Simulation summary

T′-type Ni2La3O6 by DFT (PBE) → energy of formation -2.49 eV/atom